{"compound": "In-Ga-O in the amorphous phase (In:Ga at. ratio 1:1)", "system": "In atom (bonded to 6 O at 2.15 to 2.26 Å), non-defective cell, melt-quench realization 6", "method": "r²SCAN with semicore states", "remark": "such values missed their lab check, which had only other elements; a learned potential made the glass", "¹¹⁵In C_Q [MHz]": 236}
{"compound": "isolated Ag adatom at the A-type step (square microfacet) of Pt(111)", "method": "r²SCAN+rVV10", "remark": "this method missed its lab check on barriers; the slab's magnetism may be an artefact", "terrace migration energy for hopping, upper terrace [eV]": 0.126, "diffusion barrier for hopping along the lower step edge [eV]": 0.363, "step-descent barrier by hopping, from the upper step edge [eV]": 0.266, "Ehrlich-Schwoebel (ES) barrier, hopping mechanism, as descent saddle minus terrace saddle [eV]": 0.110}
{"compound": "zinc-blende InP", "space_group": "F-43m", "system": "Sn on In's site next to a vacancy of In, charge -2", "method": "r2SCAN", "remark": "such values missed their lab check, which had only other elements; one k-point can split like atoms by about 0.3 eV", "initial-state chemical shift of the phosphorus 2p binding energy for one atom 1.2 Å from the centre of the defect, referenced to the perfect lattice [eV]": -0.54, "initial-state P 2p core-level binding-energy shift relative to the perfect crystal, averaged over 2 atoms 3.0 Å from the defect center [eV]": -0.97, "initial-state P 2p core-level binding-energy shift relative to the perfect crystal, averaged over 2 atoms 3.3 Å from the defect center [eV]": -0.12, "initial-state In 3d core-level binding-energy shift relative to the perfect crystal, averaged over 2 atoms 3.4 Å from the defect center [eV]": -0.46, "initial-state In 3d core-level binding-energy shift relative to the perfect crystal, averaged over 2 atoms 3.6 Å from the defect center [eV]": -0.52, "initial-state chemical shift of the phosphorus 2p binding energy for one atom 4.0 Å from the centre of the defect, referenced to the perfect lattice [eV]": -1.01}
{"compound": "the aqueous cleavage of the Si-O bond of Si(OSiH3)3-OH (a cluster model of SiO2) by water (helped by NH3)", "system": "3 further explicit waters, etchant at 1 mol/L, associative path", "method": "r²SCAN-D4/SMD//B3LYP-D4", "remark": "this method missed its lab check; in ωB97M-V/SMD it lies below a neighboring minimum, so is no barrier from that side", "Gibbs energy ΔG of transition state 2 (transfer of hydrogen) relative to the infinitely separated reactants at 25 °C [kJ/mol]": 34.5}
{"compound": "w-AlN", "system": "aluminum-site molybdenum, total spin moment of 0 μB in the +3 charge state and 1 μB in the +2 charge state", "method": "DD-r²SCAN + one-dimensional multiphonon theory with HSE06 coupling", "remark": "other routes probably dominate; the repulsion is overstated; such values missed their lab check badly, and real capture can be far faster", "hole capture cross section by direct multiphonon emission at 300 K for the defect in charge state +2 [cm²]": 2.5e-24}
{"compound": "cation-codoped polar orthorhombic Hf0.5Zr0.5O2 containing Y (6.25% of cation sites) and Ta (6.25% of cation sites)", "system": "(001) film, 0% biaxial strain, Hf14Zr14Y2Ta2O64 SQS cell, homogeneous polarization switching via Pbcm with O crossing the cation planes", "method": "r²SCAN+rVV10", "remark": "not checked against measurements", "ferroelectric switching energy barrier [meV per formula unit]": 146.9, "energy of the switched state relative to the initial state, with the dopant sites unchanged [meV per formula unit]": 0.1, "spontaneous polarization Ps (half the switched charge along c) [μC cm⁻²]": 67.6}
{"compound": "Cl_i in a-In-Ga-Zn-O (In:Ga:Zn = 2:3:1)", "system": "averaged over sites", "method": "r²SCAN + transition-state theory", "remark": "a learned potential made the glass; not checked against measurements; a lower hop is often missed; one hop doesn't show how mobile it is", "log10 of the lowest-barrier hop rate per second, charge -1, Cl moving to another site, at 100 °C": -2.7, "log10 of the lowest-barrier hop rate per second, charge -1, Cl moving to another site, at 250 °C": 1.8, "log10 of the lowest-barrier hop rate per second, charge -1, Cl moving to another site, at 400 °C": 4.2}
{"compound": "4H-SiC", "space_group": "P63mc", "system": "Sc on Si's site next to interstitial C, on the quasi-cubic site of Si, net spin 0 μB at charge +3 and 1 μB at charge +2", "method": "r2SCAN", "remark": "the same atoms are lower as another defect; one charge is never the lowest (negative U); an unsure charge correction; one charge would lose its carrier to a band; this method missed its lab check", "charge-state transition level (3+/2+) referenced to the VBM [eV]": -0.08, "charge-state transition level (3+/2+) under the CBM [eV]": 2.69}